DFT results

- orthorhombic La2Ir9Al16 (No. 71): DFT (r2SCAN) formation energy from the elements -0.9 eV atom⁻¹
- orthorhombic Ti4Fe2As3 (No. 38): DFT (r2SCAN) formation energy from the elements -0.8 eV atom⁻¹
- cubic YSc6Te8 (No. 225): r2SCAN+rVV10 formation energy from the elements -1.4 eV atom⁻¹
- orthorhombic Ce2PuN4 (No. 55): DFT (r2SCAN) formation energy from the elements -1.5 eV atom⁻¹